PBE0-D3(BJ)/SMD//B3LYP-D4 gives hydrolysis of the Ti-O bond of Ti(OSiH₃)₂(OH)-OSiH₃ under acidic conditions with H₃O⁺ in aqueous solution (cluster model of a silicate of Ti) (microsolvated by 3 additional H2O, c(etchant) = 1 mol/L, bond hydrolysis) (remark: this method missed its lab check; the change with temperature is unreliable; the metal has fewer neighbors than in many solids, so may react far more easily than its film; the metal may hold too few waters; ωB97M-V's barriers on metals are below measured ones; forms with a further bridge, which can be much lower, were left out) a log10 of the Eyring rate per bond in s⁻¹ (80 °C, 1 mol/L of etchant) of 2.4 and a log10 of the Eyring rate per bond in s⁻¹ (160 °C, 1 mol/L of etchant) of 2.2. DLPNO-CCSD(T)/CBS//B3LYP-D4 plus ωB97M-V/SMD solvation gives the oxidation of the Si–H bond in the silicon cluster model SiH(SiH₃)₂–H by aqueous HOCl (one-step oxidation, [etchant] = 1 M, 3 extra explicit H2O) (remark: this method missed its lab check; only the oxidant's O transfer was searched, and its Cl transfer may be much faster) a log10 of the Eyring rate per bond in s⁻¹ (25 °C, 1 mol/L of etchant) of -11.1. r²SCAN-D4/SMD//B3LYP-D4 gives H₃O⁺-assisted cleavage of the Ge–Si bond by HF in water for the GeH₂(SiH₃)-SiH₃ cluster model of SiGe (dissociative (D) path, 3 added explicit waters, 1 M preassembled etchant) (remark: this method missed its lab check; the change with temperature is unreliable; ωB97M-V's barriers for Ge and SiGe are far above those from measured etch rates) a log10 of the Eyring rate per bond in s⁻¹ (80 °C, 1 mol/L of preassociated etchant) of -14.8. PBE0-D3(BJ)/SMD//B3LYP-D4 predicts that the aqueous cleavage of the Si-Si bond of Si(OH)F-Si on an edge of a ten-atom cage cut from silicon and capped with H, as on a (100) face (a cluster model of silicon) by NH2O⁻ (3 further explicit waters, etchant at 1 mol/L, associative path) (remark: this method missed its lab check; the change with temperature is unreliable) has a log10 of the Eyring rate per bond in s⁻¹ (80 °C, 1 mol/L of etchant) of 8.6. ωB97M-V/C-PCM//B3LYP-D4 gives the aqueous cleavage of the Sn-O bond of Sn(OH)3-OSn(OH)2CH3 (a cluster model of a tin-oxo resist) by F⁻ (3 further explicit waters, etchant at 1 mol/L, a path on which the metal first binds the new group) (remark: this method missed its lab check; the change with temperature is unreliable; the metal has fewer neighbors than in many solids, so may react far more easily than its film; the metal may hold too few waters; ωB97M-V's barriers on metals are below measured ones; forms with a further bridge, which can be much lower, were left out) a log10 of the Eyring rate per bond in s⁻¹ (80 °C, 1 mol/L of etchant) of 6.7. r²SCAN-D4/SMD//B3LYP-D4 predicts that the aqueous cleavage of the Si-O bond of Si(CH₂OH)(OH)₂-OSiH₃ (a cluster model of a low-k film or a silane's monolayer) by OH⁻ (3 added explicit waters, c(etchant) = 1 mol/L, along the associative path) (remark: this method missed its lab check; the change with temperature is unreliable) has a log10 of the Eyring rate per bond in s⁻¹ (80 °C, 1 mol/L of etchant) of 5.2. LC-ωPBE-D3(BJ)/SMD//B3LYP-D4 gives the aqueous oxidation of the Si-H bond of SiH(NH₂)₂-H (a cluster model of hydrogen-rich nitride or polysilazane) by HO₂⁻ (explicit solvation by 3 extra waters, 1 molar etchant, oxidation in more than one elementary step) (remark: this method missed its lab check; the change with temperature is unreliable; probably overstates the barrier, as another protonated group would leave first) a log10 of the Eyring rate per bond in s⁻¹ (80 °C, 1 mol/L of etchant) of -1.0. ωB97M-V/C-PCM//B3LYP-D4 gives the aqueous cleavage of the Si-H bond of Si-H at a corner of a ten-atom cage cut from silicon and capped with H, as on a (111) face (a cluster model of silicon) by OH⁻ with N(CH3)4⁺ (3 further explicit waters, etchant at 1 mol/L, its parts already together, associative path) (remark: this method missed its lab check; the change with temperature is unreliable) a log10 of the Eyring rate per bond in s⁻¹ (80 °C, 1 mol/L of preassociated etchant) of 0.5. LC-ωPBE-D3(BJ)/SMD//B3LYP-D4 gives the wet-etch step in which HF, together with HCl, breaks the Si-O bond of Si(OH)F₂-OH in water (1 M pre-complexed etchant, +3 explicit H2O, associative route) (remark: this method missed its lab check; the change with temperature is unreliable) a log10 of the Eyring rate per bond in s⁻¹ (80 °C, 1 mol/L of preassociated etchant) of 4.7. ωB97M-V/C-PCM//B3LYP-D4 predicts that the reaction in water of the HF₂⁻ anion with the silicon nitride model compound Si(OH)₃-NH₂ to break the Si–N bond (no added explicit water, 1 mol L⁻¹ etchant, associative reaction path) (remark: this method missed its lab check; the change with temperature is unreliable; with so few waters the barrier may be far off; ωB97M-V's Si-N barriers are far below those from measured etch rates) has a log10 of the Eyring rate per bond in s⁻¹ (80 °C, 1 mol/L of etchant) of 4.3. r²SCAN-D4/SMD//B3LYP-D4 predicts that the aqueous-phase reaction of the OH⁻ anion with the cyclic silicon nitride cluster SiF₂NH(SiH₂NH) that breaks the Si–N bond of SiF₂-NH (3 added explicit waters, c(etchant) = 1 mol/L, along the associative path) (remark: this method missed its lab check; the change with temperature is unreliable; ωB97M-V's Si-N barriers are far below those from measured etch rates) has a log10 of the Eyring rate per bond in s⁻¹ (80 °C, 1 mol/L of etchant) of 6.4. r²SCAN-D4/SMD//B3LYP-D4 gives aqueous-phase Si–Cl bond cleavage by H2O in a Si(SiH₃)₃–Cl cluster representing silicon after halogen etching (associative pathway in pure water, 4 extra explicit H2O) (remark: this method missed its lab check; the change with temperature is unreliable) a log10 of the Eyring rate per bond in s⁻¹ (80 °C, in pure water) of 6.7 and a log10 of the Eyring rate per bond in s⁻¹ (160 °C, in pure water) of 6.3. PBE0-D3(BJ)/SMD//B3LYP-D4 predicts that the Al-P bond-breaking step in wet etching of AlP (modeled by the AlCl₂(H₂O)-PH₂ cluster) by liquid water (microsolvated by 3 additional waters, hydrolysis in pure water) (remark: this method missed its lab check; the change with temperature is unreliable; the metal has fewer neighbors than in many solids, so may react far more easily than its film; the metal may hold too few waters; ωB97M-V's barriers on metals are below measured ones) has a log10 of the Eyring rate per bond in s⁻¹ (80 °C, in pure water) of 8.4 and a log10 of the Eyring rate per bond in s⁻¹ (160 °C, in pure water) of 8.6. LC-ωPBE-D3(BJ)/SMD//B3LYP-D4 gives H₂O₂ cleavage of the Sc-N bond in Sc(OH)F(H₂O)-NHSc(OH)₂(H₂O), a cluster model of ScN, in aqueous solution, with the O-O bond of H₂O₂ left intact (pathway with the entering group first bound to the metal, at 1 M etchant with 3 more explicit waters) (remark: this method missed its lab check; the change with temperature is unreliable; the metal has fewer neighbors than in many solids, so may react far more easily than its film; the metal may hold too few waters; ωB97M-V's barriers on metals are below measured ones; forms with a further bridge, which can be much lower, were left out) a log10 of the Eyring rate per bond in s⁻¹ (80 °C, 1 mol/L of etchant) of 4.9. ωB97M-V/C-PCM//B3LYP-D4 predicts that In–N bond cleavage in In(OH)F(H₂O)-NHIn(OH)₂(H₂O) (a cluster model of InN) by H₃PO₄ in aqueous solution (pathway with the entering group first bound to the metal, at 1 M etchant with 3 more explicit waters) (remark: this method missed its lab check; the change with temperature is unreliable; the metal has fewer neighbors than in many solids, so may react far more easily than its film; the metal may hold too few waters; ωB97M-V's barriers on metals are below measured ones; forms with a further bridge, which can be much lower, were left out) has a log10 of the Eyring rate per bond in s⁻¹ (80 °C, 1 mol/L of etchant) of 1.3 and a log10 of the Eyring rate per bond in s⁻¹ (160 °C, 1 mol/L of etchant) of 3.3. LC-ωPBE-D3(BJ)/SMD//B3LYP-D4 gives the aqueous cleavage of the Ge-Ge bond of Ge(GeH3)(OH)2-GeH3 (a cluster model of germanium) by water (6 further explicit waters, in pure water, direct path with no adduct) (remark: this method missed its lab check; the change with temperature is unreliable; ωB97M-V's barriers for Ge and SiGe are far above those from measured etch rates) a log10 of the Eyring rate per bond in s⁻¹ (80 °C, in pure water) of -9.7 and a log10 of the Eyring rate per bond in s⁻¹ (160 °C, in pure water) of -7.4. LC-ωPBE-D3(BJ)/SMD//B3LYP-D4 gives the aqueous reaction Si(NH₂)₂NH(SiH₂NH)₃ (ring cluster model of silicon nitride) + H₃PO₄ with Si–N cleavage at Si(NH₂)₂-NH (3 added explicit waters, c(etchant) = 1 mol/L, along the associative path) (remark: this method missed its lab check; the change with temperature is unreliable; ωB97M-V's Si-N barriers are far below those from measured etch rates) a log10 of the Eyring rate per bond in s⁻¹ (80 °C, 1 mol/L of etchant) of 8.1 and a log10 of the Eyring rate per bond in s⁻¹ (160 °C, 1 mol/L of etchant) of 7.9. r²SCAN-D4/SMD//B3LYP-D4 gives acid hydrolysis of the In–N bond in the InN cluster model In(OH)₂(H₂O)-NHIn(OH)₂(H₂O) by aqueous H₃O⁺ (microsolvated by 3 additional H2O, c(etchant) = 1 mol/L, bond hydrolysis) (remark: this method missed its lab check; the change with temperature is unreliable; the metal has fewer neighbors than in many solids, so may react far more easily than its film; the metal may hold too few waters; ωB97M-V's barriers on metals are below measured ones; forms with a further bridge, which can be much lower, were left out) a log10 of the Eyring rate per bond in s⁻¹ (80 °C, 1 mol/L of etchant) of 1.8 and a log10 of the Eyring rate per bond in s⁻¹ (160 °C, 1 mol/L of etchant) of 4.0. LC-ωPBE-D3(BJ)/SMD//B3LYP-D4 predicts that F⁻-induced Si-N bond rupture with NH₄⁺ present in the Si(CH₂SiH₃)(OH)₂-NHSiH₃ cluster model of SiCN in aqueous media (1 M pre-complexed etchant, +3 explicit H2O, associative route) (remark: this method missed its lab check; the change with temperature is unreliable; ωB97M-V's Si-N barriers are far below those from measured etch rates) has a log10 of the Eyring rate per bond in s⁻¹ (80 °C, 1 mol/L of preassociated etchant) of 2.9. ωB97M-V/C-PCM//B3LYP-D4 gives the aqueous cleavage of the Si-O bond of Si(OH)2-O in the ring Si(OH)2O(SiH2O) (a cluster model of strained SiO2) by HO2⁻ (keeping its O-O bond) (3 further explicit waters, etchant at 1 mol/L, associative path) (remark: this method missed its lab check; the change with temperature is unreliable; another of the molecules may react from a side branch more easily) a log10 of the Eyring rate per bond in s⁻¹ (80 °C, 1 mol/L of etchant) of 7.5. ωB97M-V/C-PCM//B3LYP-D4 gives aqueous-phase Si–Cl cleavage through HF attack on a Si(SiH₃)₃–Cl cluster representing silicon after halogen etching (4 added explicit waters, c(etchant) = 1 mol/L, along the associative path) (remark: this method missed its lab check; the change with temperature is unreliable) a log10 of the Eyring rate per bond in s⁻¹ (80 °C, 1 mol/L of etchant) of 4.2. r²SCAN-D4/SMD//B3LYP-D4 gives aqueous cleavage of the Si-O bond in Si(OH)₃-OH by H2O with help from H₂SO₄ (1 M pre-complexed etchant, +3 explicit H2O, associative route) (remark: this method missed its lab check; the change with temperature is unreliable) a log10 of the Eyring rate per bond in s⁻¹ (80 °C, 1 mol/L of preassociated etchant) of 2.5 and a log10 of the Eyring rate per bond in s⁻¹ (160 °C, 1 mol/L of preassociated etchant) of 2.6. ωB97M-V/C-PCM//B3LYP-D4 predicts that the aqueous cleavage of the Si-O bond of Si(OH)F2-OSiH3 (a cluster model of SiO2) by acid hydrolysis with H3O⁺ (2 further explicit waters, etchant at 1 mol/L, associative path) (remark: this method missed its lab check; the change with temperature is unreliable; probably too high, as the hydronium must stay beside the bond) has a log10 of the Eyring rate per bond in s⁻¹ (80 °C, 1 mol/L of etchant) of -1.3 and a log10 of the Eyring rate per bond in s⁻¹ (160 °C, 1 mol/L of etchant) of -0.5. PBE0-D3(BJ)/SMD//B3LYP-D4 predicts that the aqueous cleavage of the Si-O bond of SiF-O at a corner of the cube Si8O12, whose other corners bear H (a cluster model of SiO2) by OH⁻ (3 added explicit waters, c(etchant) = 1 mol/L, along the associative path) (remark: this method missed its lab check; the change with temperature is unreliable) has a log10 of the Eyring rate per bond in s⁻¹ (80 °C, 1 mol/L of etchant) of 2.4. LC-ωPBE-D3(BJ)/SMD//B3LYP-D4 gives the aqueous cleavage of the In-P bond of In(OH)2(H2O)-PH2 (a cluster model of InP) by OH⁻ (4 further explicit waters, etchant at 1 mol/L, hydrolysis) (remark: this method missed its lab check; the change with temperature is unreliable; the metal has fewer neighbors than in many solids, so may react far more easily than its film; the metal may hold too few waters; ωB97M-V's barriers on metals are below measured ones) a log10 of the Eyring rate per bond in s⁻¹ (80 °C, 1 mol/L of etchant) of -2.1. r²SCAN-D4/SMD//B3LYP-D4 predicts that the Zr-O bond-breaking step in wet etching of ZrO₂ (modeled by the ZrF₃-OZr(OH)₃ cluster) by liquid water (microsolvated by 3 additional waters, hydrolysis in pure water) (remark: this method missed its lab check; the change with temperature is unreliable; the metal has fewer neighbors than in many solids, so may react far more easily than its film; the metal may hold too few waters; ωB97M-V's barriers on metals are below measured ones; forms with a further bridge, which can be much lower, were left out) has a log10 of the Eyring rate per bond in s⁻¹ (80 °C, in pure water) of 6.0 and a log10 of the Eyring rate per bond in s⁻¹ (160 °C, in pure water) of 7.4. LC-ωPBE-D3(BJ)/SMD//B3LYP-D4 predicts that the aqueous cleavage of the Ti-O bond of Ti(OH)F2-OTi(OH)3 (a cluster model of TiO2) by water (3 further explicit waters, in pure water, hydrolysis) (remark: this method missed its lab check; the change with temperature is unreliable; the metal has fewer neighbors than in many solids, so may react far more easily than its film; the metal may hold too few waters; ωB97M-V's barriers on metals are below measured ones; forms with a further bridge, which can be much lower, were left out) has a log10 of the Eyring rate per bond in s⁻¹ (80 °C, in pure water) of 8.0 and a log10 of the Eyring rate per bond in s⁻¹ (160 °C, in pure water) of 7.9. LC-ωPBE-D3(BJ)/SMD//B3LYP-D4 predicts that the aqueous cleavage of the Ga-N bond of Ga(OH)2(H2O)-NHGa(OH)2(H2O) (a cluster model of GaN) by HF2⁻ (3 further explicit waters, etchant at 1 mol/L, a path on which the metal first binds the new group) (remark: this method missed its lab check; the change with temperature is unreliable; the metal has fewer neighbors than in many solids, so may react far more easily than its film; the metal may hold too few waters; ωB97M-V's barriers on metals are below measured ones; forms with a further bridge, which can be much lower, were left out) has a log10 of the Eyring rate per bond in s⁻¹ (80 °C, 1 mol/L of etchant) of 4.3. r²SCAN-D4/SMD//B3LYP-D4 gives H₃O⁺-assisted cleavage of the Si–N bond by HF in water for the SiF₃-NHSi(CH₃)₃ cluster model of SiCN (1 M pre-complexed etchant, +3 explicit H2O, associative route) (remark: this method missed its lab check; the change with temperature is unreliable; another path, with a much lower barrier, may be taken instead; ωB97M-V's Si-N barriers are far below those from measured etch rates) a log10 of the Eyring rate per bond in s⁻¹ (80 °C, 1 mol/L of preassociated etchant) of 2.9. PBE0-D3(BJ)/SMD//B3LYP-D4 gives aqueous-phase Si–Br bond cleavage by H2O in a Si(SiH₃)₃–Br cluster representing silicon after halogen etching (associative pathway in pure water, 6 extra explicit H2O) (remark: this method missed its lab check; the change with temperature is unreliable; rough, as its top isn't a saddle) a log10 of the Eyring rate per bond in s⁻¹ (80 °C, in pure water) of 7.5 and a log10 of the Eyring rate per bond in s⁻¹ (160 °C, in pure water) of 7.0. ωB97M-V/C-PCM//B3LYP-D4 predicts that the aqueous cleavage of the Si-C bond of SiH-CH2 at a corner of the cage Si4(CH2)6, whose other corners bear H (a cluster model of SiC) by water (associative pathway in pure water, 3 extra explicit H2O) (remark: this method missed its lab check; the change with temperature is unreliable) has a log10 of the Eyring rate per bond in s⁻¹ (80 °C, in pure water) of -23.0 and a log10 of the Eyring rate per bond in s⁻¹ (160 °C, in pure water) of -17.8. ωB97M-V/C-PCM//B3LYP-D4 gives the aqueous cleavage of the Si-Si bond of SiF-Si at a corner of a ten-atom cage cut from silicon and capped with H, as on a (111) face (a cluster model of silicon) by water (helped by NH3) (3 added explicit waters, c(etchant) = 1 mol/L, along the associative path) (remark: this method missed its lab check; the change with temperature is unreliable) a log10 of the Eyring rate per bond in s⁻¹ (80 °C, 1 mol/L of etchant) of 3.2.